Q: What does r²SCAN give for an ordered TiGe1.5Si0.5(130) slab [No. 20]?
A: The γ_surf is 1.43 J/m^2.

Q: What does r²SCAN's bands fitted to HSE06's (with spin-orbit coupling) give for chalcopyrite BeSiAs2?
A: The Eg of the adopted band structure in HSE06 with spin-orbit interaction is 1.46 eV.

Q: What does Boltzmann equation in r²SCAN give for Ca(N3)2 [Fddd]?
A: The Wigner coherence term as a fraction of the total lattice thermal conductivity at 300 K (r2SCAN, Boltzmann transport) is 22.57 %, the ratio of κL in the most conductive direction to that in the least conductive at 300 K (Boltzmann transport, r²SCAN) is 1.63, the minimum over directions of the lattice thermal conductivity κl at 300 K from r2SCAN Boltzmann transport is 1.77 W/(m·K), the ⟨Γ/ω⟩ (phonon BTE, r2SCAN, 300 K) is 4.65 % and the average κL (r2SCAN, 300 K) is 2.46 W/(m·K).

Q: What does G0W0 from r²SCAN, with spin-orbit coupling where it matters, at 300 K give for ordered BaZr0.25Ti0.75O3 [No. 107]?
A: The m*_DOS (electrons, G0W0) is 1.13 m₀.

Task: estimate the r²SCANh result for Ta2Bi4O11 [No. 2].
Answer: net spin moment 0.00 μB per atom

Q: What does r²SCAN give for a Pd4Sr2As3(118) slab [No. 119]?
A: The work function Φ is 3.63 eV.

Q: What does Boltzmann equation in r²SCAN+rVV10, with Be's mass set to 1 give for ordered BeTe0.75Se0.25 [No. 215] (temperature: 300, mass of: Be, mass: 1.0)?
A: The relative coherence contribution to the lattice thermal conductivity at 300 K (BTE, r2SCAN, one element's mass changed) is 0.00 %, the four-phonon contribution to the total scattering rate of heat-carrying phonons at 300 K with one element's mass modified (BTE, r2SCAN) is 2.0 %, the mean free path above which phonons carry half of the heat at 300 K (Boltzmann transport equation, r²SCAN, altered mass for one element) is 293.1 nm, the κL along a at 300 K (BTE, r2SCAN, one element's mass modified) is 67.75 W/(m·K), the phonon thermal conductivity along the b axis at T = 300 K from r²SCAN Boltzmann transport calculations with the mass of one atomic species modified is 67.75 W/(m·K) and the κL along c at 300 K (r2SCAN BTE, mass of one atomic species changed) is 67.75 W/(m·K).

Q: What does r²SCAN, with independent particles give for Co9Ge4B2 [No. 121]?
A: The k_film(248 nm) is 2.06 and the n (film, λ = 248 nm) is 2.72.

Q: What does r²SCAN give for InCaBr3 [No. 63]?
A: The mean atomic volume is 32.8 Å3/atom.

Q: What does HSE give for InMg2AgS4 [No. 8]?
A: The net spin moment is 0.00 μB per atom.

Q: What does r²SCAN give for a MoTiN2(111) slab [No. 59]?
A: The γ_surf is 2.23 J/m^2.

Q: What does r²SCAN+rVV10 give for ordered HgTe0.5Se0.25S0.25 [No. 121]?
A: The ΔHf is -0.17 eV atom⁻¹.

Q: What does Boltzmann equation in r²SCAN give for SnSr2 [No. 62]?
A: The Wigner coherence term as a fraction of the total lattice thermal conductivity at 300 K (r2SCAN, Boltzmann transport) is 11.88 %, the ratio of κL in the most conductive direction to that in the least conductive at 300 K (Boltzmann transport, r²SCAN) is 1.06, the minimum over directions of the r2SCAN lattice thermal conductivity (LTC) at 300 K is 1.02 W/(m·K), the ⟨Γ/ω⟩ (phonon BTE, r2SCAN, 300 K) is 2.04 % and the orientation-averaged phonon thermal conductivity at 300 K from r²SCAN Boltzmann transport calculations is 1.06 W/(m·K).

Q: What does r²SCAN give for the (121) surface of Ga4SnSb2Te [I-4]?
A: The γ_surf is 0.58 J/m^2.

Q: What does r²SCAN give for CuHfSi2 [No. 129]?
A: The mean atomic volume is 15.1 Å3/atom.

Q: What does r²SCAN give for LiMn2P3O11 [No. 5]?
A: The ΔHf is -2.31 eV atom⁻¹.